Calculated properties

- VZr$_{2}$N$_{3}$ (10-10) (P-3m1), film thickness 8.1 Å: PET-OMat-S (machine-learned potential) surface energy 2.2 J/m2
- hafnia (100) (P4$_{2}$/nmc), film thickness 7.1 Å: PBEsol surface energy 1.2 J/m2
- orthorhombic vanadium(V) oxide (010) (Pmmn), film thickness 17.4 Å: LDA surface energy 0.9 J/m2
- Ag$_{6}$Au (11-20) (R-3), film thickness 7.6 Å: EAM (force field) surface energy 1.1 J/m2
- gallium(III) phosphide (110), film thickness 7.8 Å: CHGNet 0.3.0 (machine-learned potential) surface energy 0.4 J/m2; vs measured: surface energy = 0.94 J/m² ((110) face, fracture energy, fracture experiments)
- Ti$_{5}$ZrN$_{6}$ (100) (C2/m), film thickness 19.2 Å: PET-MAD-S 1.6 (machine-learned potential) surface energy 1.6 J/m2
- GeNiSi (F-43m), (110) surface, 4.0 Å film: PBE surface energy 1.0 J/m2
- MnP-type palladium monogermanide (001), film thickness 12.7 Å: rev-vdW-DF2 (remark: doubtful: it includes the strain energy of another functional's geometry) surface energy 1.4 J/m2
- scandium phosphide (11-20) (P6$_{3}$/mmc), film thickness 3.7 Å: r²SCAN (remark: doubtful: it includes the strain energy of another functional's geometry) surface energy 1.2 J/m2
- SnPbSb$_{2}$ (11-20) (P-6m2), film thickness 5.1 Å: LDA surface energy 0.4 J/m2
- GaIn$_{2}$Sb$_{3}$ (010) (Imm2), film thickness 20.3 Å: PBE (remark: doubtful: it includes the strain energy of another functional's geometry) surface energy 0.4 J/m2
- B31 manganese phosphide (001), film thickness 8.8 Å: PET-OMat-S (machine-learned potential) surface energy 1.9 J/m2
- diaspore (HAlO2) (Pnma), (010) surface, 7.1 Å film: WC (remark: doubtful: it includes the strain energy of another functional's geometry) surface energy 2.1 J/m2; vs measured: HAlO2 (boehmite, Cmcm): mean surface energy = 0.5 J/m² (surface enthalpy)
- Sn$_{4}$Ni$_{3}$ (001) (C2/m), film thickness 15.3 Å: MACE-MPA-0 (machine-learned potential) surface energy 0.8 J/m2
- dicalcium cuprate (001) (Immm), film thickness 12.0 Å: MACE-MPA-0 (machine-learned potential) surface energy 0.7 J/m2
- In$_{3}$P$_{2}$Sb (100) (Imm2), film thickness 8.7 Å: PBEsol (remark: doubtful: it includes the strain energy of another functional's geometry) surface energy 0.5 J/m2